Calculated properties

Sc(acac)2 adsorbed on Sc/Si-terminated ScSi(010) (axes c < a < b), acac: acetylacetonate
functional: optB88-vdW//rev-vdW-DF2
remark: the same calculation in rev-vdW-DF2 missed its lab check; the program warned about an electronic state
formation energy (against Sc(s), CH4(g), H2O(g) and H2(g)): 0.93 eV

amorphous InGaZnO4, O atom (bonded to 1 In, 1 Ga and 1 Zn; 3.65 Å from the defect) at an O vacancy holding one H (charge -1; as H on metal; the missing O was bonded to 2 In, 1 Ga and 1 Zn; nearest metals Zn at 1.6 Å, Ga at 2.2 Å, In at 2.4 Å, Ga at 3.1 Å and In at 3.3 Å)
functional: r²SCAN
remark: such values missed their lab check; a learned potential made the glass; metals trap two of the electrons, and in HSE06 such forms are almost never as stable as charge +1
quadrupole coupling C_Q of ¹⁷O: 5.20 MHz
field-gradient asymmetry η: 0.77

MoO<sub>2</sub>Cl_ads → MoO<sub>2</sub>_ads + Cl_ads on silicon-terminated tetragonal MoSi<sub>2</sub>(112)
functional: harmonic transition-state theory on r²SCAN+rVV10//rev-vdW-DF2
remark: the same calculation in rev-vdW-DF2 missed its lab check on barriers; the surface itself rearranges
log10 of the forward rate constant in s⁻¹ (200 °C): 8.0
log10 of the forward rate constant in s⁻¹ (300 °C): 8.8
log10 of the forward rate constant in s⁻¹ (400 °C): 9.3
log10 of the backward rate constant in s⁻¹ (300 °C, per site at unit coverages): 5.0

adlayer of dmpd on Ru(0001), 1.59 nm² cell, dmpd: 2,4-dimethylpentadienyl
functional: RPBE//rev-vdW-DF2
remark: not checked against measurements
mean formation energy per adsorbate (0.6 per nm², against CH4(g) and H2(g)): 6.95 eV
mean formation energy per adsorbate (1.3 per nm², against CH4(g) and H2(g)): 7.17 eV
mean formation energy per adsorbate (1.9 per nm², against CH4(g) and H2(g)): 7.31 eV
mean formation energy per adsorbate (2.5 per nm², against CH4(g) and H2(g)): 7.86 eV
mean formation energy per adsorbate (3.8 per nm², against CH4(g) and H2(g)): 8.47 eV

gas-phase reaction AlMe2(CF3) → AlMe(CF3) + Me
functional: CCSD(T)//PBE0-D3(BJ)
remark: not checked against measurements
bond dissociation enthalpy at 298 K: 348.7 kJ/mol

monoclinic hafnium dioxide, Co at an interstitial site, charge +2, spin 1/2, about Ci symmetry, nucleus: Hf with 7 O at 2.02 to 2.27 Å, 4.69 Å from the atom with the most spin, mean of 2 alike
functional: HSE06
remark: hardly checked against measurements for such a metal; the isotropic part lacks core polarization
principal ¹⁷⁷Hf hyperfine value (smallest in size): 2.35 MHz
principal ¹⁷⁷Hf hyperfine value (middle in size): 2.40 MHz
principal ¹⁷⁷Hf hyperfine value (largest in size): 3.68 MHz

gas-phase dissociation BMe2(OtBu)⁺ → BMe2 + OtBu⁺ (rearranged)
functional: ωB97M-V//ωB97X-D3(BJ)
remark: not checked against measurements
dissociation energy at 0 K: 2.50 eV

amorphous MoO3 with 4.1 OH per nm² (a model of molybdenum's native oxide), reaction O-H* + Hf(NMe2)4 → O-Hf(NMe2)3* + HNMe2 (Hf(NMe2)4 = tetrakis(dimethylamido)hafnium), 1.46 nm² cell
functional: rev-vdW-DF2//r²SCAN+rVV10
remark: not checked against measurements; a structure isn't fully relaxed; its electronic state is in doubt; one patch of a glass that a learned potential made; the path was followed in a higher electronic state
reaction energy (from the separated reactants to the adsorbed products): -2.82 eV
desorption energy of the gaseous product: 1.23 eV

amorphous In-Ga oxide (In:Ga = 1:1), O atom (bonded to 1 In and 3 Ga at 1.85 to 2.58 Å), defect-free, quenched sample 2
functional: HSE06 on r²SCAN geometries
remark: such values missed their lab check; a learned potential made the glass
quadrupole coupling C_Q of ¹⁷O: -4.49 MHz

isolated neutral Sn–Ta diatomic system, lowest electronic state found, relative to the separate atoms
functional: scalar-relativistic ωB97M-V
remark: not checked against measurements
interaction energy (0.9 Å apart): 439.1 eV
interaction energy (1 Å apart): 278.1 eV

Si–O bond-breaking reaction in H<sub>3</sub>PO<sub>4</sub>-assisted aqueous hydrolysis of a low-k organosilicate, modeled by the Si(OSiH<sub>3</sub>)<sub>2</sub>(CH<sub>3</sub>)-OSiH<sub>3</sub> cluster, 3 further explicit waters, etchant at 1 mol/L, an alternative to the lowest path found, direct path with no adduct
functional: r²SCAN-D4/SMD//B3LYP-D4
remark: this method missed its lab check
Gibbs energy barrier at 25 °C (largest rise from the reactants or any minimum reached first): 100.0 kJ/mol

cleavage of a bond to I in SiI<sub>3</sub>N(C(CH<sub>3</sub>)(NCH<sub>3</sub>))(CH<sub>3</sub>)* forming SiI<sub>2</sub>N(C(CH<sub>3</sub>)(NCH<sub>3</sub>))(CH<sub>3</sub>)* and I* on CsCl-type RuSi(110) terminated by a mixed Ru/Si layer
functional: rev-vdW-DF2
remark: not checked against measurements; a lower, chelated state may have been missed
reaction energy (each species adsorbed separately): -2.23 eV